{"compound": "hexagonal NiSe", "system": "-2% (11-20) biaxial strain", "method": "PET-MAD-S 1.6 (machine-learned potential)", "energy relative to the unstrained cell [meV/atom]": 4.641, "mean in-plane stress, positive in tension [GPa]": -2.626}
{"compound": "rhombohedral Sc2InAlO6", "space_group": "R3", "system": "+2% (0001) biaxial strain", "method": "SevenNet-0 (machine-learned potential)", "energy relative to the unstrained cell [meV/atom]": 9.770, "mean in-plane stress, positive in tension [GPa]": 6.829}
{"compound": "tetragonal Hf3Zr2O10", "space_group": "I4/mmm", "system": "-1.5% (001) biaxial strain", "method": "DFT (r2SCAN)", "energy relative to the unstrained cell [meV/atom]": 10.82, "mean in-plane stress, positive in tension [GPa]": -10.50}
{"compound": "hexagonal AgAl", "space_group": "P-6m2", "system": "(0001)-plane biaxial strain: +2.4%, cell clamped out of plane", "method": "PET-MAD-S 1.6 (machine-learned potential)", "energy relative to the unstrained cell [meV/atom]": 10.91, "mean in-plane stress, positive in tension [GPa]": 4.163}
{"compound": "Ga5As2Sb3", "space_group": "R3m", "system": "-1.5% uniaxial strain along [0001]", "method": "r2SCAN+D3(BJ)", "energy relative to the unstrained cell [meV/atom]": 2.318, "uniaxial stress, positive in tension [GPa]": -1.799}
{"compound": "zinc blende SiC", "system": "+1% (111) biaxial strain", "method": "Tersoff (force field)", "energy relative to the unstrained cell [meV/atom]": 3.756, "mean in-plane stress, positive in tension [GPa]": 5.704}
{"compound": "Cd2Zn2S3Se", "space_group": "P3m1", "system": "-1.5% biaxial strain in the (0001) plane", "method": "DFT (PBEsol)", "energy relative to the unstrained cell [meV/atom]": 3.991, "mean in-plane stress, positive in tension [GPa]": -1.734}
{"compound": "tetragonal ZrSiS", "space_group": "P4/nmm", "system": "+1% (001) biaxial strain", "method": "MACE-MPA-0 (machine-learned potential)", "energy relative to the unstrained cell [meV/atom]": 3.821, "mean in-plane stress, positive in tension [GPa]": 3.588}
{"compound": "orthorhombic Ta2O5", "space_group": "Cmmm", "system": "under uniaxial strain of +2% in the [010] direction, other dimensions fixed", "method": "DFT (PBE)", "energy relative to the unstrained cell [meV/atom]": 5.827, "uniaxial stress, positive in tension [GPa]": 6.808}
{"compound": "tetragonal BaCaTi2O6", "space_group": "P4/mmm", "system": "+1% strain applied along the [001] axis", "method": "PET-OMAD-S (machine-learned potential)", "energy relative to the unstrained cell [meV/atom]": 0.967, "uniaxial stress, positive in tension [GPa]": 2.546}
{"compound": "monoclinic W3MoSe5Te3", "space_group": "Pm", "system": "+3.6% [010]/[001] shear strain", "method": "MACE-MPA-0+D3(BJ) (machine-learned potential)", "energy relative to the unstrained cell [meV/atom]": 1.429, "shear stress [GPa]": 0.552}
{"compound": "monoclinic Ga5AlN6", "space_group": "Cm", "system": "-2.4% (001) biaxial strain", "method": "PET-OMAD-S (machine-learned potential)", "energy relative to the unstrained cell [meV/atom]": 17.47, "mean in-plane stress, positive in tension [GPa]": -10.74}
{"compound": "Na2MgSn", "space_group": "P63/mmc", "system": "+2% uniaxial strain along [0001]", "method": "WC", "energy relative to the unstrained cell [meV/atom]": 1.294, "uniaxial stress, positive in tension [GPa]": 0.693}
{"compound": "MgZn2O3", "space_group": "P3m1", "system": "+1.5% biaxial strain in the (10-10) plane", "method": "DFT (LDA)", "energy relative to the unstrained cell [meV/atom]": 2.834, "mean in-plane stress, positive in tension [GPa]": 2.649}
{"compound": "Fe6CoPt", "space_group": "P4/mmm", "system": "+3% biaxial strain in the (001) plane, other dimensions held", "method": "DFT (PBEsol)", "remark": "doubtful", "energy relative to the unstrained cell [meV/atom]": 27.11}
{"compound": "monoclinic HfGe2Si3N8", "space_group": "Cm", "system": "+2.4% strain applied along the [001] axis", "method": "DFT (PBEsol)", "energy relative to the unstrained cell [meV/atom]": 6.396, "uniaxial stress, positive in tension [GPa]": 8.717}
{"compound": "cubic BaZrO3", "space_group": "Pm-3m", "system": "+3% (001) biaxial strain", "method": "RPBE", "energy relative to the unstrained cell [meV/atom]": 23.25, "mean in-plane stress, positive in tension [GPa]": 7.661}
{"compound": "monoclinic Li2N2S3O3", "space_group": "C2", "system": "under uniaxial strain of +2% in the [100] direction, other dimensions fixed", "method": "DFT (LDA)", "energy relative to the unstrained cell [meV/atom]": 1.102, "uniaxial stress, positive in tension [GPa]": 1.355}
{"compound": "orthorhombic LaGaO3", "space_group": "Imma", "system": "+1.5% (010) biaxial strain", "method": "DFT (PBEsol)", "energy relative to the unstrained cell [meV/atom]": 5.030, "mean in-plane stress, positive in tension [GPa]": 4.535}
{"compound": "hexagonal Ni6GaSn", "space_group": "P-6m2", "system": "+2.4% (0001) biaxial strain", "method": "SevenNet-l3i5 (machine-learned potential)", "energy relative to the unstrained cell [meV/atom]": 10.83, "mean in-plane stress, positive in tension [GPa]": 5.547}
{"compound": "rhombohedral Sn4S7Se", "space_group": "R3m", "system": "-1.2% strain applied along the [11-20] axis", "method": "PET-OMat-S (machine-learned potential)", "energy relative to the unstrained cell [meV/atom]": 0.737, "uniaxial stress, positive in tension [GPa]": -0.821}
{"compound": "orthorhombic Fe4Co3Ni", "space_group": "Pmm2", "system": "(010)-plane biaxial strain: +2%, cell clamped out of plane", "method": "SevenNet-l3i5 (machine-learned potential)", "energy relative to the unstrained cell [meV/atom]": 10.74, "mean in-plane stress, positive in tension [GPa]": 8.172}
{"compound": "cubic SrTiO3", "system": "under uniaxial strain of +1.6% in the [110] direction, other dimensions fixed", "method": "rigid-ion Morse (force field)", "energy relative to the unstrained cell [meV/atom]": 2.940, "uniaxial stress, positive in tension [GPa]": 4.792}
{"compound": "NbSbO5", "space_group": "Cc", "system": "-0.8% biaxial strain in the (001) plane", "method": "MACE-MPA-0 (machine-learned potential)", "energy relative to the unstrained cell [meV/atom]": 1.106, "mean in-plane stress, positive in tension [GPa]": -1.797}